Calculated properties

Crystal	Case	Theory	Remark	Zn 2p3/2 relative binding energy (substrate line set to zero) [eV]
hydroxylated wurtzite ZnO(0001) (5.6 bridging OH/nm²)	surface Zn atom (bonded to 3 O, and to O of the adsorbate; 1.3 Å below the adsorbate-free surface's top heavy atom) beside the adsorbed product of the step O-H* + Sn(OMe)4 → O-Sn(OMe)3* + MeOH, adsorbate coverage of 0.92 per nm²	PBEsol ΔSCF on r2SCAN+rVV10 geometries	its lab check passed, but had no case like this; the slab has an unscreened polarization field; the slab's own field lowers the top's lines by roughly 0.2 eV against the substrate's; the product may have lower forms	0.21